| Crystal | Space group | Method | Result |
|---|---|---|---|
| Na3Tb2DyTe6 | C2/m | r2SCAN+rVV10 | conduction-band effective mass along b 0.39 m₀; me* along a 0.39 m₀; me* (⊥ ab) 0.61 m₀ |
| Ga5CuTi4 | P4/m, No. 83 | r2SCAN meta-GGA | C11 209 GPa; C12 80.6 GPa; C13 93.9 GPa; C33 189 GPa; C44 95.0 GPa; C66 64.9 GPa |